Simulation summary

* free-standing monolayer WSi2N4: dielectric-dependent range-separated hybrid r2SCAN (remark: such values missed their lab check) absolute VBM energy (vacuum level = 0) -5.79 eV
* free-standing monolayer h-BN: rev-vdW-DF2 (remark: such values missed their lab check) absolute VBM energy (vacuum level = 0) -5.97 eV
* free-standing monolayer MoS2 (2H) under 2% biaxial compression: r2SCAN+rVV10 (remark: such values missed their lab check) absolute VBM energy (vacuum level = 0) -6.10 eV
* hydroxylated monoclinic ZrO2(-111), with 2.3 terminal OH, 2.3 bridging OH and 2.3 H2O per nm²: r2SCAN+rVV10 (remark: a thin slab's edges, which may be those of its other face) VBM energy with respect to the vacuum level -6.65 eV, absolute CBM position (vacuum level at 0) -2.24 eV
* free-standing monolayer GaS: rev-vdW-DF2 (remark: such values missed their lab check) absolute VBM energy (vacuum level = 0) -6.45 eV
* bare Si0.5Ge0.5(100), with buckled dimers (p(2×2)): r2SCAN+rVV10 (remark: one random arrangement of the alloy; a thin slab's edges, which may be those of its other face) VBM energy with respect to the vacuum level -5.27 eV, absolute CBM position (vacuum level at 0) -4.82 eV
* bare rutile TiO2(110): HSE06+D3(BJ)//r2SCAN+rVV10 (remark: depends on the slab's thickness; a thin slab's edges, which may be those of its other face) valence band maximum relative to the vacuum level -8.27 eV, conduction band minimum relative to the vacuum level -4.88 eV
* free-standing monolayer GaSe: r2SCAN+rVV10 with spin–orbit coupling (remark: such values missed their lab check) absolute VBM energy (vacuum level = 0) -6.06 eV
* bare Ge(100), with buckled dimers (p(2×2)): HSE06+D3(BJ)//r2SCAN+rVV10 (remark: a thin slab's edges, which may be those of its other face) valence band maximum relative to the vacuum level -5.05 eV, conduction band minimum relative to the vacuum level -4.41 eV
* Si(100)-(2×1), with one H on each dimer atom: HSE06//r2SCAN+rVV10 (remark: a thin slab's edges, which may be those of its other face) VBM energy with respect to the vacuum level -5.43 eV, absolute CBM position (vacuum level at 0) -3.59 eV
* bare monoclinic HfO2(-111): r2SCAN+rVV10 (remark: a thin slab's edges, which may be those of its other face) VBM energy with respect to the vacuum level -6.84 eV, absolute CBM position (vacuum level at 0) -2.35 eV
* free-standing monolayer WS2 (2H) under 2% biaxial tension: dielectric-dependent range-separated hybrid r2SCAN (remark: such values missed their lab check) absolute VBM energy (vacuum level = 0) -6.32 eV
* free-standing monolayer MoSSe (Janus 2H): dielectric-dependent range-separated hybrid r2SCAN (remark: such values missed their lab check) absolute VBM energy (vacuum level = 0) -6.33 eV
* β-Si3N4(0001) with 6.0 Cl and 6.0 NH per nm²: r2SCAN+rVV10 (remark: a thin slab's edges, which may be those of its other face) VBM energy with respect to the vacuum level -6.46 eV
* hydroxylated α-Al2O3(0001), with 15.3 bridging OH per nm²: r2SCAN+rVV10 (remark: a thin slab's edges, which may be those of its other face) VBM energy with respect to the vacuum level -5.56 eV